{"formula": "InGaZnO₄ (amorphous, low density, 5.24 g/cm³)", "case": "In atom (neighbours O at 2.02, 2.07, 2.11, 2.13 and 2.39 Å; nearest metal Ga at 3.01 Å; 4.32 Å from the defect) at an O vacancy (charge +1; the missing O was bonded to 1 In, 1 Ga and 1 Zn; nearest metals Ga at 1.7 Å, In at 2.2 Å, Zn at 3.0 Å, Zn at 3.4 Å and Zn at 3.8 Å)", "xc": "r2SCAN meta-GGA", "remark": "a learned potential made the glass; this form is never the stable one in HSE06", "s-like net spin within the atom's PAW radius [electrons]": 0.001, "p-electron spin moment of the atom within its PAW sphere [electrons]": 0.000, "l = 2 spin population in the atom's PAW augmentation sphere [electrons]": 0.000}